Computed values

non-crystalline In-Zn oxide of metal composition In:Zn = 1:5, O atom (bonded to 4 Zn; 2.89 Å from the defect) at an O vacancy (charge 0; the missing O was bonded to 4 Zn; nearest metals Zn at 1.6 Å, Zn at 1.7 Å, Zn at 1.8 Å, Zn at 2.0 Å and Zn at 3.4 Å) by LAK on r²SCAN geometries (remark: such values missed their lab check; a learned potential made the glass) → oxygen-17 quadrupolar coupling C_Q 1.96 MHz
a-InGaZnO (In:Ga:Zn = 3:1:1), O atom (bonded to 2 In and 2 Zn; 2.85 Å from the defect) at an O vacancy (charge 0; the missing O was bonded to 1 In and 2 Ga; nearest metals In at 1.5 Å, Ga at 1.6 Å, Ga at 2.4 Å, Zn at 2.7 Å and In at 3.4 Å) by HSE06 on r²SCAN geometries (remark: such values missed their lab check; a learned potential made the glass) → oxygen-17 quadrupolar coupling C_Q 2.94 MHz
a-InGaZnO (In:Ga:Zn = 2:1:3), O atom (bonded to 3 In and 1 Zn; 2.79 Å from the defect) at an O vacancy holding one H (charge +1; as H on metal; the missing O was bonded to 2 In and 2 Zn; nearest metals Zn at 2.0 Å, In at 2.3 Å, In at 2.3 Å, Zn at 3.0 Å and Zn at 3.1 Å) by HSE06 on r²SCAN geometries (remark: such values missed their lab check; a learned potential made the glass) → oxygen-17 quadrupolar coupling C_Q 2.16 MHz
non-crystalline In-Ga oxide of metal composition In:Ga = 1:5, O atom (bonded to 1 In and 2 Ga; 1.87 Å from the defect) at interstitial H (charge -1; as a hydroxyl; nearest metals Ga at 2.3 Å, Ga at 2.6 Å, In at 2.7 Å, Ga at 2.8 Å and Ga at 3.1 Å) by r²SCAN (remark: such values missed their lab check; a learned potential made the glass; metals trap two of the electrons, and in HSE06 such forms are almost never as stable as charge +1) → oxygen-17 quadrupolar coupling C_Q 3.66 MHz, electric field gradient asymmetry parameter 0.74